Calculated properties

layered alpha-lithium metaaluminate, neutral fluorine interstitial, biaxial ε_∥ = -0.75% in (0001) ({111} in cubic indices), 28 atoms/cell by r²SCAN+D4 => computed widest gap near the Fermi level 5.187 eV, computed gap between filled and empty levels 2.064 eV
In3Ga2Al3N8 (space group Pm), C substituting for N (site 5 of 8), 12.5% C by HSE (remark: doubtful) => computed widest gap near the Fermi level 0.477 eV, net spin moment of the cell 0.000 μB, largest spin moment on one atom 0.000 μB
Mg3S4Zn (space group P-6m2), indium substitutional on zinc, site fraction 1/4 by HSEsol => computed widest gap near the Fermi level 1.675 eV, computed gap between filled and empty levels 0.000 eV
CdMg2SSe2 (space group Cmc21), arsenic substitutional on selenium, x_As = 25% by HSE06+D3(BJ) => computed widest gap near the Fermi level 1.264 eV, computed gap between filled and empty levels 1.129 eV, net spin moment of the cell 1 μB, largest spin moment on one atom 0.337 μB